amorphous In-Ga-Zn oxide (In:Ga:Zn = 1:3:2), O atom (bonded to 1 In, 1 Ga and 2 Zn; 3.84 Å from the defect) at an O vacancy (charge +2; the missing O was bonded to 2 In, 1 Ga and 1 Zn; nearest metals Zn at 2.2 Å, In at 2.3 Å, In at 2.3 Å, Ga at 2.9 Å and Ga at 3.2 Å) by DFT (r2SCAN) (remark: not checked against measurements; a learned potential made the glass; without the cell's charged background, about 0.2 eV higher per unit of positive charge; with the core hole its sign may differ) => O 1s binding energy shift without final-state effects, relative to the O average in the defect-free film 0.27 eV, initial-state oxygen 1s core-electron binding energy minus that of the same atom without the defect 0.11 eV
a-In-Zn-O (cation ratio In:Zn = 1:5), O atom (of a hydroxyl; neighbours Zn at 2.07 Å (which has 4 O), In at 2.15 Å (5 O), In at 2.35 Å (6 O); H at 0.995 Å; 0.99 Å from the defect) at an O vacancy holding two H (charge +2; as one H on metal and a hydroxyl; the missing O was bonded to 2 In and 2 Zn; nearest metals Zn at 1.8 Å, In at 2.4 Å, In at 2.4 Å, Zn at 2.8 Å and Zn at 3.6 Å) by HSE06 ΔSCF on r²SCAN geometries (remark: a learned potential made the glass; without the cell's charged background, about 0.2 eV higher per unit of positive charge) => ΔEB(O 1s) with respect to the pristine-film O average 2.02 eV
beta-Ga2O3 (C2/m), Cr on Ga's site, octahedral Ga site, charge +1, 2 unpaired electrons, no free-carrier scattering, 1e20 defects/cm³ by r²SCAN + T-matrix and Boltzmann transport (remark: this method missed its lab check on dopants that give free carriers; the defect's scattering is probably a little low; leaves out scattering by the defect's spin or reorientation; the change in the bonds probably reaches beyond the atoms calculated; the longest shear waves are probably too slow) => mode-averaged phonon-defect scattering rate at ν = 1 THz 0.38 ns⁻¹
Cp adsorbed on Co/Si-terminated CoSi(100) precovered with 15.4 Si per nm², 1.17 nm² surface supercell by r²SCAN+rVV10//rev-vdW-DF2 (remark: the same calculation in rev-vdW-DF2 missed its lab check on clean surfaces; the slab's lower magnetic state isn't used) => formation energy (reference species: CH₄(g), H₂(g)) 5.07 eV, change in adsorption energy relative to the clean surface (positive = weaker binding) -0.35 eV
H(ads) on NbSi₂(101̄2) (Si termination, Cl precoverage 3.9 nm⁻²), 1.53 nm² surface supercell by r²SCAN+rVV10//rev-vdW-DF2 (remark: the same calculation in rev-vdW-DF2 missed its lab check on clean surfaces) => formation energy relative to H₂(g) -0.26 eV, change in adsorption energy relative to the clean surface (positive = weaker binding) 0.29 eV
amorphous In-Ga-Zn oxide (In:Ga:Zn = 1:4:1), O atom (bonded to 1 In and 2 Ga; 2.76 Å from the defect) at an O vacancy holding one H (charge +1; as H on metal; the missing O was bonded to 1 In, 2 Ga and 1 Zn; nearest metals Ga at 1.8 Å, In at 2.3 Å, Ga at 2.8 Å, Zn at 2.9 Å and Zn at 3.2 Å) by LAK on r²SCAN geometries (remark: such values missed their lab check; a learned potential made the glass) => ¹⁷O C_Q -3.31 MHz
2H-AlN, Sc atom occupying an Al lattice site adjacent to a missing N atom (ScAl–VN), charge -2, spin 1/2, about C1 symmetry, nucleus: Sc with 3 N at 2.13 to 2.18 Å, part of the defect and with the most spin by r²SCAN on HSE06 geometries => spin-up minus spin-down electron count in the atom's Voronoi cell 0.359 electrons
alpha-Al₂O₃ (R3̄c), F atom occupying an O lattice site adjacent to a Hf atom occupying an Al lattice site (FO–HfAl), charge +1, spin 1/2, about C1 symmetry, nucleus: Al with 5 O at 1.77 to 2.03 Å, 2.8 Å from the atom with the most spin by r²SCAN on HSE06 geometries (remark: the isotropic part lacks core polarization) => isotropic ²⁷Al HFCC 172 MHz, ²⁷Al anisotropic hyperfine constant b (A∥ = a + 2b) 14.7 MHz
reactant complex of the gas-phase abstraction Ti(CH3CH(CH3)O)4 + H → Ti(CH3CH(CH2)O)(CH3CH(CH3)O)3 + H2, S = 1/2 by PBE0-D3(BJ)//ωB97X-D3(BJ) (remark: not checked against measurements) => enthalpy relative to the separated reactants at 298 K -2.2 kJ mol⁻¹
amorphous SiO₂ with a surface OH density of 4.1 nm⁻², C atom (in a molecule with no bond to the surface; bonded to H and 2 C; one of 5 alike) of intact adsorbed aniline, at a coverage of 0.69/nm² by r²SCAN ΔSCF on r²SCAN+rVV10 geometries (remark: not checked against measurements; one small patch, and a learned potential made the glass; the surface is metastable, as it has a lower form) => C 1s core-level shift (CLS) vs. C bonded to H and 2 C in gas-phase aniline, averaged over 5 such atoms 0.06 eV, initial-state part of the C 1s shift (relative to C bonded to H and 2 C in gaseous aniline, a mean over 5 such atoms) 0.77 eV, final-state (screening) part of the C 1s shift (relative to C bonded to H and 2 C in gaseous aniline, a mean over 5 such atoms) -0.71 eV
Ru(0001), with a quarter layer of O in hcp hollows (2×2), surface Ru atom (bonded to 9 Ru, and to Si of the adsorbate; 1.2 Å below the adsorbate-free surface's top heavy atom) beside reacted SiMeCl3 (split into CH3ClSi (on O and Ru) and 2 × Cl (on Ru)), coverage 0.99 per nm² by RPBE ΔSCF on r²SCAN+rVV10 geometries (remark: its lab check passed, but had no case like this; other products may be lower) => Ru 3d5/2 core-level binding energy relative to EF (calibrated against one experimental peak) 279.68 eV, Ru 3d5/2 binding energy shift relative to the substrate peak -0.31 eV
a-In-Ga-O (cation ratio In:Ga = 3:1), nearest metal to an H on metal at an O vacancy holding one H (charge +1) by LAK ΔSCF on r²SCAN geometries (remark: not checked against measurements; a learned potential made the glass; without the cell's charged background, about 0.2 eV higher per unit of positive charge; some sites aren't minima in HSE06; some sites include a lasting rearrangement of the glass) => average Ga 2p binding energy shift for 10 sites occupied by Ga, with respect to the Ga average in the defect-free film 0.18 eV, minimum Ga 2p core-level shift (CLS) across 10 Ga sites, referenced to the mean Ga binding energy in the defect-free film -0.13 eV, Eb(Ga 2p, highest of 10 Ga sites) − Eb(Ga 2p, defect-free film mean) 0.48 eV, mean core-level binding-energy shift ΔEB of Ga 2p (7 sites bonded to 3 O and 1 H, zero at the Ga average of the defect-free film) 0.18 eV, mean core-level binding-energy shift ΔEB of Ga 2p (3 sites bonded to 4 O and 1 H, zero at the Ga average of the defect-free film) 0.16 eV
the reactant complex of the gas-phase ligand exchange TaCp(CO)4 + Al(CH3)3 → Ta(CH3)(CO)4 + Al(CH3)2Cp, singlet by PW6B95-D3(BJ)//ωB97X-D3(BJ) (remark: not checked against measurements) => enthalpy relative to the separated reactants at 298 K -35.0 kJ mol⁻¹
amorphous oxide with a metal composition of In:Ga:Zn = 3:1:2, hydroxyl's O at interstitial H (charge +1) by r²SCAN with half a core hole (remark: such values missed their lab check; a learned potential made the glass; some sites aren't minima in HSE06; some sites include a lasting rearrangement of the glass) => centroid of the O K-edge X-ray absorption spectrum from 528 to 548 eV, broadened by 1 eV, aligned to the experimental peak of ZnO and averaged over the 9 O sites coordinated by 2 In and 1 Zn 539.99 eV, site-averaged O K-edge XANES centroid for O coordinated by 3 In (6 sites, range 528–548 eV, broadening 1 eV, aligned to the experimental ZnO peak) 539.73 eV, O K-edge XANES onset energy shift with respect to the same atom in the defect-free host, 29-site average 2.14 eV, defect-induced shift of the O K-edge XAS onset for the same atom (lowest of 29 sites) 1.00 eV, edge-onset shift ΔE in the O K-edge absorption spectrum versus the same atom in the defect-free host, highest of 29 sites 3.40 eV, O K-edge onset shift std. dev. (1σ, 29 sites) 0.45 eV
hydroxylated m-HfO₂(1̄11) surface (OH coverage: 2.3 nm⁻² terminal, 2.3 nm⁻² bridging), band of the antisymmetric Hf-O stretch of O bonded to two Hf and Ru (mixed with the antisymmetric Hf-O stretch of O bonded to three Hf and Ru; Ru-C stretch of CH bonded to two C and Ru; one mode per cell) at the reacting site after the step O-H* + RuCp2 → O-Ru(C5H5)* + CpH, 1.3 nm² supercell by DFT (PBEsol) (remark: such values missed their lab check in r2SCAN+rVV10; the product may have lower forms; less sure, as it couples to atoms that were held) => ν̃_harm 425 cm⁻¹
clean InN(10-10), reaction C3H8(g) → CH(CH3)2* + H* (dissociative adsorption; CH(CH3)2 goes to the In atom and H to the N atom) at two top atoms that face each other across a trough (bare In and bare N), 1.61 nm² cell by HSE06-D3(BJ)//r²SCAN+rVV10 (remark: not checked against measurements) => E_ads of the unreacted molecule (negative = bound) -0.54 eV, E_rxn (product vs. separated reactants) -1.33 eV
amorphous oxide with a metal composition of In:Ga:Zn = 2:3:1, In atom (bonded to 5 O; 2.50 Å from the defect) at interstitial H (charge -1; as a hydroxyl; nearest metals Zn at 2.4 Å, In at 2.5 Å, In at 2.5 Å, Ga at 2.7 Å and Ga at 2.7 Å) by DFT (r2SCAN) (remark: such values missed their lab check, which had only other elements; a learned potential made the glass; metals trap two of the electrons, and in HSE06 such forms are almost never as stable as charge +1) => indium-115 quadrupolar coupling C_Q 131 MHz, electric field gradient asymmetry parameter 0.59
TaN (P-62m), Hf migration by the vacancy mechanism, on Ta's site, paired with a vacancy of Ta by optB86b-vdW on r²SCAN geometries (remark: not checked against measurements; activation energies built on it missed their lab check) => Em in the (001) plane 3.57 eV, upper bound on the migration barrier for three-dimensional diffusion 4.18 eV, highest saddle-point energy for solute jumps, relative to the most stable solute–vacancy pair 2.99 eV
MFM capacitor at 0 V (ferroelectric: tetragonal P4mm BaTiO₃ (001), both electrodes: Cr (001)), single-domain TiO₂-terminated slab, 17 cation layers thick, bcc Cr constrained to the slab's in-plane lattice, abrupt contacts by self-consistent HSE06 on r²SCAN+rVV10 geometries (remark: the same calculation in HSE06 missed its lab check; sensitive to spin; carriers spilled into the film in r2SCAN+rVV10, so barriers and fields reflect a pinned band edge, not the interface; a hybrid is unreliable in the metal) => electron barrier height for polarization directed away from the interface 0.88 eV, electron Schottky barrier height with polarization pointing toward the interface 0.12 eV, hole injection barrier at the electrode from which the polarization points away 2.44 eV, hole Schottky barrier height with polarization pointing toward the interface 3.20 eV
O_i point defect near the interface of a-HfO₂ on a-In₂O₃, 1.1 Å into the amorphous In2O3 from interface 2, bonded to 2 In + 1 O at charge +2, bonded to 1 Hf + 3 In at charge -2 by hybrid DFT (HSE06) (remark: one site in one model; the glass itself may hold the carrier; includes a wider rearrangement of the stack; the defect moves or rebonds away from this site; not converged with the cell's size; this method missed its lab check; includes rebonding) => mass-weighted structural difference between the equilibrium geometries in charge states 0 and -2 16.9 amu^½ Å
β-Si₃N₄(0001) with 6.0 NH₂/nm² and 6.0 NH/nm², gain peak (mostly the rock of CH3 bonded to O) in the infrared difference spectrum (after less before, reacting groups only, field normal to the surface, 20 cm-1 line width) of the step N-H* + SiPh(OMe)3 → N-SiPh(OMe)2* + MeOH, 1.5 nm² supercell by r²SCAN+rVV10 (remark: not checked against measurements; the product may have lower forms) => IR intensity gained per cell (single-line equivalent at equal height) 9.3 km/mol
monoclinic ZrO2 (P21/c), N on O's site next to Nb on Zr's site, charge -1, spin 1/2, on the O site with 4 Zr at a mean 2.21 Å, about C1 symmetry, nucleus: Zr with 6 O at 2.07 to 2.31 Å and 1 N at 2.19 Å, 3.34 Å from the atom with the most spin by r²SCAN on HSE06 geometries (remark: hardly checked against measurements for such a metal; the isotropic part is numerically unsure by about 3 MHz; the isotropic part lacks core polarization; in a test radical the isotropic part was over 25% off the all-electron value) => a_iso(⁹¹Zr) -2.71 MHz
oxidation of the Ge-H bond of GeH₃-H by H₂O₂ in aqueous HCl, 1 mol dm⁻³ preassociated etchant, 3 further water molecules treated explicitly, oxidation in one elementary step by ωB97M-V/SMD//B3LYP-D4 (remark: this method missed its lab check; probably too high, as this functional overestimates saddles with a long O-O bond) => ΔG(separated reactants → TS, 25 °C) for concerted formation of Ge–O and H–O and cleavage of Ge–H and O–O 133.0 kJ mol⁻¹
clean tantalum (110) surface, ordered monolayer of the phosphonic acid C8H19O3P (R-PO(OH)2 → RPO3H* + ½ H2, R = octyl) by BEEF-vdW on rev-vdW-DF2 geometries (remark: not checked against measurements; a small difference, which magnifies errors) => differential reaction energy per molecule from 3.72 to 4.35 molecules/nm² (negative = favorable) -3.8 eV, differential reaction energy per molecule from 4.35 to 5.21 molecules/nm² (negative = favorable) -1.0 eV